DFT results

We ran v2-sregTM on In_{Al} in tetragonal CaAuAl in P4/nmm, No. 129 (1 in 8) and found that its DOS near EF (about ±0.4 eV) is 0.454 states/eV per atom. When a (110)-cut slab of Ta5W4Ru (about 9 Å thick, with Co for the outermost Ru) is calculated with HSEsol, the theoretical E_gap is 0.00 eV. When a neutral Al-on-Fe antisite (site 2 of 4) in Ti3Fe8Al in P3m1 (36-atom cell) is calculated with PBEsol+DMFT, the largest lasting magnetic moment of any d shell in the paramagnetic regime is 0.910 μ_B and the highest instantaneous on-site magnetic moment of the d electrons is 1.998 μ_B. We ran mBEEF on neutral Va_{Ge} in hexagonal ordered Sn0.5Ge0.25Si0.25 in P63mc, No. 186 (32-atom cell) and found that its DOS near EF (about ±0.4 eV) is 0.255 states/eV per atom. When a (110)-cut slab of Co2PtAl3 (about 8 Å thick (on the ordered crystal's own axes)) is calculated with PBEsol, the net spin moment is 0.16 μB/atom. When neutral Va_{Ag} in orthorhombic CaAg2 in Imma, No. 74 (24-atom cell, Ag-rich) is calculated with r²SCAN, the formation enthalpy is 0.78 eV. When monoclinic Li3OsO4 in C2/m, No. 12 is calculated with r²SCAN (remark: not the ground state), the cell volume per atom is 8.8 A^3/atom. We ran MACE-MPA-0 (machine-learned potential) on monoclinic CsK2Cr3Te6 in C2/m, No. 12 and found that its isotropic aggregate VS is 1.956 km/s and its θD^el is 204.7 K. When the (10-10) surface of LuIrSn in P-62m (19.3 Å film) is calculated with PET-OMAD-S (machine-learned potential), the γ_surf is 1.56 J/m². We ran HSE06 on neutral Va_{Ge} (next to 5 Ge, 3 Nb and 2 Ta) in monoclinic ordered Ta0.5Nb0.5Ge2 in C2/m, No. 12 (48-atom cell) and found that its DOS near EF (about ±0.4 eV) is 0.306 states/eV per atom. We ran optPBE-vdW on neutral Va_{Si} (next to 8 Mo and 2 Si) in monoclinic Mo9NiSi6 in C2, No. 5 (32-atom cell, from the pure elements) (remark: doubtful: it includes the strain energy of another functional's geometry) and found that its formation enthalpy is 1.58 eV. We ran r²SCAN on Y8IrZn2 in C2/m and found that its cell volume per atom is 26.7 A^3/atom. When rhombohedral InAl3As2Sb2(11-20) in R3m, No. 160 (10.6 Å film) is calculated with PBEsol, the theoretical E_gap is 0.56 eV. When neutral Nb_{W} in hexagonal TiW2NbSe8 in P-6m2, No. 187 (36-atom cell) is calculated with LDA, the DOS near EF (about ±0.4 eV) is 0.485 states/eV per atom. We ran HSEsol+SOC on rhombohedral PdAuIn(11-20) in R-3m, No. 166 (6.6 Å film) and found that its DOS near EF (about ±0.2 eV) is 0.261 states/eV per atom. When rhombohedral ordered Mn3Si1.5Ge0.5 in R3m, No. 160 is calculated with PBEsol, the DOS near EF (about ±0.4 eV) is 0.962 states/eV per atom, the spin polarization near EF is 37.80 %, the largest single-site spin moment (m_max) is 0.994 μ_B and the alloy formation enthalpy from the R-3m parent compounds Mn3Ge2 and Mn3Si2 is -0.317 meV/atom. We ran LDA on a neutral Cu vacancy (next to 1 Ca, 12 Cu and 1 Si) in CaCu11Si in P-1 (26-atom cell, from the pure elements) (remark: doubtful: it includes the strain energy of another functional's geometry) and found that its formation enthalpy is 1.46 eV. When orthorhombic Ni2AgCu5(110) in Pmm2, No. 25 (4.2 Å film) is calculated with SevenNet-0 (machine-learned potential), the γ_surf is 1.31 J/m². We ran LDA on hexagonal MgPtSn(10-10) in P-62m, No. 189 (17.2 Å film) (remark: doubtful: it includes the strain energy of another functional's geometry) and found that its γ_surf is 1.38 J/m². We ran PBEsol on monoclinic NaAuSe2(010) in P21/c, No. 14 (12.5 Å film) and found that its conduction band minimum below the vacuum level is 4.52 eV. We ran PBEsol on Ag_{Ni} (site 3 of 5) in rhombohedral Pt3Ni5 in R3m, No. 160 (20% Ag) and found that its DOS near EF (about ±0.4 eV) is 1.369 states/eV per atom, its spin polarization near EF is -49.94 %, its M_tot per cell is 3.507 μ_B and its largest single-site spin moment (m_max) is 0.809 μ_B. We ran PBEsol on tetragonal Nb3Al2(100) in P4/mbm, No. 127 (7.0 Å film) and found that its E_vac − EF is 4.25 eV. When AgBiF4 in P4/mmm is calculated with PBEsol, the cell volume per atom is 15.0 A^3/atom. When Pb_{As} (3-fold site) in hexagonal MoNiAs in P-62m, No. 189 (1 in 9) is calculated with SG4 (remark: doubtful: it includes the strain energy of another functional's geometry), the substitution energy is 3.07 eV. We ran rev-vdW-DF2 on neutral H_{i} in monoclinic AgGeTaO5 in C2/c, No. 15 (32-atom cell, from the pure elements) (remark: doubtful: it includes the strain energy of another functional's geometry) and found that its formation enthalpy is 1.41 eV. When hexagonal Ti2ZnAl3(10-10) in P63/mmc, No. 194 (4.4 Å film) is calculated with HSE06 (remark: doubtful), the E_vac − EF is 4.23 eV. When neutral Se_{I} (site 1 of 2) in monoclinic Ba4PdSeI2 in P2/m, No. 10 (32-atom cell) is calculated with r²SCAN, the average displacement of first-nearest-neighbor atoms away from the defect site is -0.206 Å and the largest displacement of a host atom is 0.210 Å. We ran HSE06 on orthorhombic silicon carbide (SiC) in Cmc21, No. 36 and found that its theoretical E_gap is 2.93 eV. As measured, SiC (6H) has a band gap of 3.0 eV (indirect, approximate). When a (010)-cut slab of cadmium germanium nitride (CdGeN2) (about 14 Å thick (on the ordered crystal's own axes), with Mg for the outermost Cd) is calculated with PBEsol, the E_vac − E_VBM is 5.52 eV. When La_{Ba} in orthorhombic BaPdNiO4 in Imma, No. 74 (1 in 4) is calculated with PBEsol (remark: doubtful: the moment doesn't fit the electron count, so bands are partly filled on this k-mesh), the M_tot per cell is 8.556 μ_B and the largest single-site spin moment (m_max) is 1.397 μ_B. We ran r²SCAN on monoclinic Ti3Zr2C2N3(100) in C2/m, No. 12 (17.9 Å film) and found that its E_vac − EF is 3.91 eV. We ran MACE-MPA-0 (machine-learned potential) on monoclinic Bi3TeSe3(010) in P21/m, No. 11 (10.1 Å film) and found that its γ_surf is 0.24 J/m².